r2SCAN predicts that LiIn (space group Fd-3m) has a bulk modulus of 39 GPa. As measured, it has a bulk modulus of 39 GPa (NaTl type).
r2SCAN gives pyrochlore Lu2Ge2O7 (space group Fd-3m) a bulk modulus of 226 GPa.
r2SCAN predicts that KTaOBr4 (space group C2) has a bulk modulus of 14 GPa.
r2SCAN predicts that Ca5Ga6O14 (space group Cmc21) has a bulk modulus of 106 GPa.